First-principles data

When H interstitial near the Si(001) interface with Si3N4 (Δz = 0.5 Å into Si from interface 1, 1 N bonded in the +1 state, 1 Si in the -1 state) is calculated with DFT-r2SCAN (remark: one site in one model; a metastable level in HSE06; the H stays a proton, with its electrons on the stack's own atoms; its depth differs with its charge; the same calculation in HSE06 missed its lab check), the 0/-1 trap level above the silicon valence band edge is 0.32 eV.

When H interstitial near the Si(001) interface with HfO2 (7.9 Å into the Si from interface 2, the lower (001) face of Si against HfO2, bonded to 2 Si at charge +1, bonded to 1 Si at charge -1) is calculated with HISS (remark: one site in one model; a metastable level in HSE06; the same calculation in HSE06 missed its lab check), the 0/-1 trap level above the silicon valence band edge is 1.02 eV.

When an O vacancy near an interface of the HfO2/SiO2/Si(001) stack (interface 2: first SiO2/HfO2 interface, depth in amorphous HfO2: 1.6 Å, nearest neighbors of site: 3 Hf) is calculated with TASK (remark: one site in one model; one charge is only metastable; the glass itself may hold the carrier; the defect moves or rebonds away from this site; a lower structure may be missing; the same calculation in HSE06 missed its lab check), the +2/+1 trap level above the silicon valence band edge is 1.32 eV and the +2/0 trap level above the silicon valence band edge is 1.32 eV.

When an O vacancy near an interface of the Hf0.5Zr0.5O2/SiO2/Si(001) stack (1.8 Å into the amorphous Hf0.5Zr0.5O2 from interface 3, the second interface of SiO2 with Hf0.5Zr0.5O2, at a site bonded to 1 Hf + 1 Si) is calculated with DFT-HSE06 (remark: one site in one model; one charge is only metastable; not converged with the cell's size; a lower structure may be missing; this method missed its lab check), the +2/0 trap level above the silicon valence band edge is -0.51 eV, the CTL (+2/0) depth below the Si CBM is 1.64 eV, the (+2/0) charge transition level above the a-Hf0.5Zr0.5O2 VBM is 2.75 eV, the EC − Et (+2/0, a-Hf0.5Zr0.5O2) is 2.56 eV, the (+2/0) charge transition level above the a-SiO2 VBM is 3.35 eV and the EC − Et (+2/0, a-SiO2) is 4.12 eV.

When a Si monovacancy near the interface between SiO2 and Si(110) (2.9 Å on the Si side of interface 1, site bonded to 4 Si atoms) is calculated with TASK (remark: one site in one model; the same calculation in HSE06 missed its lab check), the 0/-1 trap level above the silicon valence band edge is 0.54 eV.

We ran DFT-HSE06 on V_O near the Al2O3/Si(001) interface (d = 4.3 Å into a-Al2O3 from interface #1, Si(001) (upper face)/Al2O3, site CN = 3 (to Al)) (remark: one site in one model; one charge is only metastable; includes a wider rearrangement of the stack; not converged with the cell's size; a lower structure may be missing; this method missed its lab check) and found that its +2/0 trap level above the silicon valence band edge is 1.47 eV, its CTL (+2/0) depth below the Si CBM is -0.35 eV, its (+2/0) charge transition level above the a-Al2O3 VBM is 4.01 eV and its EC − Et (+2/0, a-Al2O3) is 1.43 eV.

We ran DFT-r2SCAN on an N DB with two Si back bonds near the Si2N2O/(001) Si interface (within non-crystalline Si2N2O, 0.4 Å from interface no. 1) (remark: one site in one model; the defect moves or rebonds away from this site; the same calculation in HSE06 missed its lab check) and found that its +1/0 trap level above the silicon valence band edge is 0.27 eV.

We ran DFT-r2SCAN on H interstitial near the Si(001) interface with Si4O5N2 (Δz = 0.1 Å into Si from interface 1, 1 N bonded in the +1 state, 1 Si in the -1 state) (remark: one site in one model; a metastable level in HSE06; the same calculation in HSE06 missed its lab check) and found that its 0/-1 trap level above the silicon valence band edge is 0.36 eV.